DFT results

Crystal; Space group; System; Theory; Phonon cutoff energy [meV]
titanium tantalum nitride Ti₃TaN₄; Pm3̄m; -; DFT-r2SCAN; 81
Ru; P6₃/mmc; -; DFT-r2SCAN; 32
chalcopyrite CuAlSe₂; -; holes; PBEsol on HSE06 bands with spin–orbit coupling; 48
platinum thallium silicide Pt₅TlSi; P4/mmm; -; DFT-r2SCAN; 46